DFT results

Crystal & Space group & Case & Method & Remark & Result \\
\hline
Ga2AlSbAs2 & Cm & - & PET-OMAD-S (machine-learned potential) & without LO-TO splitting & highest phonon wavenumber at q = 0 (without LO–TO splitting) 343 cm^-1 \\
2H-WTe$_{2}$ & No. 194 & +1.6% biaxial strain in the (0001) plane & LDA & - & ΔE vs. the undeformed cell 6.797 meV atom⁻¹; average in-plane normal stress (+ tensile, − compressive) 2.779 GPa \\